We ran DFT-r2SCAN on the (100) surface plane of PdSi2 (Cmce) (outermost layer 2 Si, subsurface Pd and, on the other side, outermost layer Pd, subsurface 2 Si) and found that its mean surface energy is 1.12 J/m² and its mean tensile surface stress averaged over directions is 0.6 N/m.
When the (11-20) surface plane of Mg3PdAu2Ga3 (P-62m) (outermost layer half a plane of Ga, subsurface 2 Ga and, on the other side, outermost layer half a plane of Ga, subsurface 2 Mg) is calculated with DFT-r2SCAN, the mean surface energy is 1.14 J/m² and the mean tensile surface stress averaged over directions is 0.6 N/m.
We ran r2SCAN+rVV10 on the (111) surface of Cu2CdSnTe2Se2 (Fmm2) (ending in half a plane of Cd over Se and, on the other side, ending in half a plane of Cd over Te) and found that its mean surface energy is 0.55 J/m² and its mean tensile surface stress averaged over directions is -0.1 N/m.
We ran DFT-r2SCAN on the (10-10) surface of TbAl2Si2 (P-3m1) (ending in Tb over AlSi and, on the other side, ending in AlSi over AlSi) and found that its mean surface energy is 1.17 J/m² and its mean tensile surface stress averaged over directions is 0.6 N/m.
When the (10-11) surface plane of Ti2CN (R-3m) (outermost layer half a plane of Ti, subsurface N and, on the other side, outermost layer half a plane of Ti, subsurface C) is calculated with DFT-r2SCAN, the mean surface energy is 2.96 J/m² and the mean tensile surface stress averaged over directions is 0.1 N/m.
When the (110) surface plane of Sr4Ir6O19 (I23) (outermost layer SrO (out of SrO2), subsurface IrO2 and, on the other side, outermost layer O (out of SrO2), subsurface Ir) is calculated with DFT-r2SCAN, the mean surface energy is 1.20 J/m² and the mean tensile surface stress averaged over directions is 0.1 N/m.
We ran DFT-r2SCAN on the (110) surface plane of Ba2Sb2O7 (Imma) (outermost layer half a plane of O, subsurface O and 2 O) and found that its mean surface energy is 0.79 J/m², its filled surface states above valence top is 0.68 eV and its mean tensile surface stress averaged over directions is 0.8 N/m.
We ran DFT-r2SCAN on the (100) surface plane of YGa6 (P4/nbm) (outermost layer 2 Ga, subsurface 2 Ga and, on the other side, outermost layer YGa2, subsurface 2 Ga) and found that its mean surface energy is 0.85 J/m² and its mean tensile surface stress averaged over directions is 0.1 N/m.
We ran DFT-r2SCAN on the (001) surface plane of CeCo2Ge2 (I4/mmm) (outermost layer Ce, subsurface Ge and, on the other side, outermost layer Ge, subsurface 2 Co) and found that its mean surface energy is 1.35 J/m² and its mean tensile surface stress averaged over directions is 0.7 N/m.
We ran DFT-r2SCAN on the (0001) surface of NaPt3B (P6/mmm) (ending in Na over 3 Pt and, on the other side, ending in 3 Pt over NaB2) and found that its mean surface energy is 1.37 J/m² and its mean tensile surface stress averaged over directions is 1.8 N/m.
When the (101) surface plane of Ba8As5Se (I-4) (outermost layer As, subsurface Ba and Se and, on the other side, outermost layer Ba, subsurface As, 2 Ba, As, Ba, As, Ba and As) is calculated with r2SCAN+rVV10, the mean surface energy is 0.75 J/m² and the mean tensile surface stress averaged over directions is -0.3 N/m.
We ran DFT-r2SCAN on the (011) surface plane of Y2RuIrGa (Imm2) (outermost layer Ir, subsurface Y and, on the other side, outermost layer Ga, subsurface Ru) and found that its mean surface energy is 1.46 J/m² and its mean tensile surface stress averaged over directions is 0.8 N/m.